First-principles data

1. VReSi4 [C2/m], (100) surface, 7.7 Å film: DFT-LDA (remark: doubtful: it includes the strain energy of another functional's geometry) surface energy 2.6 J/m²
2. Sb₄Se₃Te₃ [No. 8], atomically thin sheet, 1 layer: SevenNet-0+D3(BJ) (machine-learned potential) formation energy per atom -0.1 eV per atom
3. Ag₂MgGeTe₄ [No. 40]: PET-MAD-S 1.6+D3(BJ) (machine-learned potential) volume per atom 31 Å³ per atom
4. In₃P₂As [No. 44], (010) facet, 19.2 Å film: HSE electron affinity 4.1 eV
5. BaPbZr₂O₆ [No. 25], point defect Cl_{O} (3-fold site), 8.33% Cl: GGA-PBE lattice parameter a 4.477 Å, cell parameter along the b axis 8.379 Å, c lattice constant 4.196 Å, ⟨d_NN⟩ (dopant site, 2-fold coordination) 2.549 Å, ΔV/V (per-atom volumes) 4.860 %
6. BaAu2 [P6/mmm], (11-20) surface, 9.6 Å film: r²SCAN (remark: doubtful: it includes the strain energy of another functional's geometry) surface energy 0.7 J/m²
7. CdGeI₄ [No. 6], atomically thin sheet, 3 layers: PBE+D3 electron affinity 4.0 eV
8. Mg2SO [P4/mmm], (110) surface, 9.7 Å film: GGA-PBE electron affinity 2.4 eV
9. Sn₄S₆TeSe [No. 160]: B3LYP (remark: doubtful: it includes the strain energy of another functional's geometry) mixing energy relative to Sn₂S₃Se and Sn₂S₃Te in the R3̄m structure 4.043 meV per atom
10. Co₂NiSi₆ [No. 139], (100) facet, 5.7 Å film: GGA-PBEsol average DOS within approximately ±0.2 eV of the Fermi level 0.492 states/eV per atom
11. GaSb-I: DFT-LDA maximum zone-centre phonon frequency ω_max of the modelled cell 225.9 cm^-1
12. Co [Fm-3m], (111) surface, 12.2 Å film: GGA-PBE magnetization M 1.7 μB per atom